Calculated properties

According to N12, rhombohedral Sc-Rh-Zn-Sn compound Sc2Rh4ZnSn (R-3m, no. 166) has a density of states within about 0.4 eV of the Fermi energy of 0.345 states/eV per atom.
According to DFT-r2SCAN, a neutral vacant W site in cubic W-Pd-Ni compound WPdNi4 (F-43m, no. 216) (periodic cell with 24 atoms) has a density of states within about 0.4 eV of the Fermi energy of 0.979 states/eV per atom.
At the DFT-PBEsol level, substitutional Zr on the Au site in B11 TiAu (P4/nmm, no. 129) (substituted fraction x = 1/16) shows a density of states within about 0.4 eV of the Fermi energy of 0.729 states/eV per atom.
According to DFT-PBEsol, tetragonal Ca-Y compound CaY8 (I4/mmm, no. 139) has a density of states within about 0.4 eV of the Fermi energy of 1.558 states/eV per atom.
At the HISS level, monoclinic HfTaVSi6 (hafnium tantalum vanadium silicide) (P2, no. 3) shows a density of states within about 0.4 eV of the Fermi energy of 0.202 states/eV per atom.
At the DFT-r2SCAN level, substitutional Co on the Ni site (site 3 of 4) in monoclinic Ca-Y-Ni compound CaY3Ni8 (Cm, no. 8) (substituted fraction x = 1/24) shows a density of states within about 0.4 eV of the Fermi energy of 0.736 states/eV per atom, a spin polarization near E_F of -12.95 %, a total magnetization of the cell of 2.552 μB and a maximum site-projected spin moment of 1.681 μB.
According to DFT-PBEsol, substitutional Na on the Ca site in rhombohedral Ca-Pt-Al compound CaPtAl2 (R3m, no. 160) (substituted fraction x = 1/8) (remark: doubtful) has a density of states within about 0.4 eV of the Fermi energy of 0.400 states/eV per atom.
At the DFT-PBEsol level, substitutional Li on the Ni site in tetragonal Zr-Fe-Ni compound Zr4FeNi (I422, no. 97) (substituted fraction x = 1/4) shows a density of states within about 0.4 eV of the Fermi energy of 1.257 states/eV per atom.